Calculations on PbSnI4 in #10 with r²SCAN+rVV10 (remark: doubtful: it includes the strain energy of another functional's geometry) yield a PbI2–SnI2 mixing energy (P-3m1 endmembers as reference) of 0.559 meV/atom.